Within DFT (r2SCAN), the vanadium manganese germanide VMnGe (space group Pnma, no. 62) is found to have a per-atom electron population of the occupied V(3d) states of 4.0, a centre of gravity of the occupied V 3d states with respect to the Fermi energy of -1.93 eV, a per-atom electron population of the occupied Mn(3d) states of 5.7, a centre of gravity of the occupied Mn 3d states with respect to the Fermi energy of -2.84 eV, a per-atom electron population of the occupied Ge(4s) states of 1.4 and a centre of gravity of the occupied Ge 4s states with respect to the Fermi energy of -9.75 eV. Within DFT (r2SCAN), the tantalum vanadium antimonide TaVSb4 (space group Cm, no. 8) is found to have a per-atom electron population of the occupied Sb(5p) states of 3.4 and a centre of gravity of the occupied Sb 5p states with respect to the Fermi energy of -3.41 eV. Within r²SCAN+rVV10, the cesium indium bromide CsIn2Br4 (space group C2, no. 5) is found to have a per-atom electron population of the occupied Cs(5p) states of 6.0, an occupied Cs 5p band centre relative to the VBM of -8.14 eV, a per-atom electron population of the occupied In(5s) states of 1.6, an occupied In 5s band centre relative to the VBM of -3.38 eV, a per-atom electron population of the occupied In(5p) states of 1.1 and a per-atom electron population of the occupied Br(4p) states of 5.4. Tl7SbH12 (space group Pm) was studied in DFT (r2SCAN), where its per-atom electron population of the occupied Sb(5p) states equals 3.3, its centre of gravity of the occupied Sb 5p states with respect to the Fermi energy equals -2.22 eV, its per-atom electron population of the occupied H(1s) states equals 1.0 and its centre of gravity of the occupied H 1s states with respect to the Fermi energy equals -7.13 eV. the Cu-Pd-Ga compound Cu2PdGa (space group P4/mmm, no. 123) was studied in DFT (r2SCAN), where its per-atom electron population of the occupied Ga(4p) states equals 2.4 and its centre of gravity of the occupied Ga 4p states with respect to the Fermi energy equals -4.31 eV. Within DFT (r2SCAN), the Ti-Zn-In compound Ti3Zn2In (space group P4/mmm, no. 123) is found to have a per-atom electron population of the occupied Ti(3d) states of 3.1, a centre of gravity of the occupied Ti 3d states with respect to the Fermi energy of -1.47 eV, a per-atom electron population of the occupied Zn(3d) states of 9.9, a centre of gravity of the occupied Zn 3d states with respect to the Fermi energy of -7.19 eV, a per-atom electron population of the occupied In(5s) states of 1.1 and a centre of gravity of the occupied In 5s states with respect to the Fermi energy of -6.45 eV. Sc4RhGa2Al (space group R-3m) was studied in DFT (r2SCAN), where its per-atom electron population of the occupied Sc(3d) states equals 1.9, its centre of gravity of the occupied Sc 3d states with respect to the Fermi energy equals -2.18 eV, its per-atom electron population of the occupied Rh(4d) states equals 8.4, its centre of gravity of the occupied Rh 4d states with respect to the Fermi energy equals -2.83 eV, its per-atom electron population of the occupied Ga(4s) states equals 1.2 and its centre of gravity of the occupied Ga 4s states with respect to the Fermi energy equals -6.95 eV. the La-Cu-Zn-In compound La2Cu4Zn3In (space group P-4m2, no. 115) was studied in DFT (r2SCAN), where its per-atom electron population of the occupied Zn(3d) states equals 10, its centre of gravity of the occupied Zn 3d states with respect to the Fermi energy equals -7.34 eV, its per-atom electron population of the occupied In(5s) states equals 1.3, its centre of gravity of the occupied In 5s states with respect to the Fermi energy equals -5.68 eV, its per-atom electron population of the occupied In(5p) states equals 2.7 and its centre of gravity of the occupied In 5p states with respect to the Fermi energy equals -2.39 eV. Within r²SCAN+rVV10, Pd3P2S8 (space group P-3m1) is found to have a per-atom electron population of the occupied Pd(4d) states of 8.9, an occupied Pd 4d band centre relative to the VBM of -2.25 eV, a per-atom electron population of the occupied P(3p) states of 2.8, a per-atom electron population of the occupied S(3p) states of 4.4 and an occupied S 3p band centre relative to the VBM of -3.05 eV. Within r²SCAN+U, CsAcMo2O7 (space group P4/mmm) is found to have a per-atom electron population of the occupied Cs(5p) states of 5.9, an occupied Cs 5p band centre relative to the VBM of -8.62 eV, a per-atom electron population of the occupied Ac(6d) states of 1.0, an occupied Ac 6d band centre relative to the VBM of -4.22 eV, a per-atom electron population of the occupied Ac(5f) states of 0.4 and an occupied Ac 5f band centre relative to the VBM of -3.76 eV. Within DFT (r2SCAN), the hafnium zirconium silver nitride Hf2ZrAgN (space group P4/mmm, no. 123) is found to have a per-atom electron population of the occupied N(2p) states of 4.1 and a centre of gravity of the occupied N 2p states with respect to the Fermi energy of -5.52 eV. the tantalum vanadium boride Ta2V3B2 (space group C2/m, no. 12) was studied in DFT (r2SCAN), where its per-atom electron population of the occupied Ta(5d) states equals 3.9, its centre of gravity of the occupied Ta 5d states with respect to the Fermi energy equals -2.46 eV, its per-atom electron population of the occupied V(3d) states equals 3.9, its centre of gravity of the occupied V 3d states with respect to the Fermi energy equals -1.55 eV, its per-atom electron population of the occupied B(2p) states equals 2.7 and its centre of gravity of the occupied B 2p states with respect to the Fermi energy equals -3.58 eV.